Simulation summary

With r2SCAN+rVV10, we obtain for the band of the torsion of OH bonded to Si (one mode per cell) at the reacting site before the step Hf-O-H* + AlMe3 → Hf-O-AlMe2* + CH4 (earlier: HfCl4 binds at O-H and loses Cl as HCl, then H2O replaces the grafted group's Cl with OH, releasing HCl (three times)) on α-cristobalite SiO2(101) with 4.9 single silanols per nm² (1.6 nm² cell) a share of the named motion in the band of 76 %.